First-principles data

A film with its surfaces parallel to the (001) planes of potassium iodide (KI) (about 11 Å thick, with Rb for the outermost K) was studied in DFT (PBE), where its electron affinity equals 1.57 eV.
LuReNiAl(110) [F-43m] (4.4 Å film) was studied in DFT (PBE) (remark: doubtful: it includes the strain energy of another functional's geometry), where its surface energy equals 1.02 J/m².
RbCd4As3(11-20) [R-3m] (4.5 Å film) was studied in r2SCAN meta-GGA, where its ionization potential equals 4.18 eV.
Within DFT-LDA, YVAs4(100) [Pmn21] (7.1 Å film) is found to have a work function of 4.41 eV.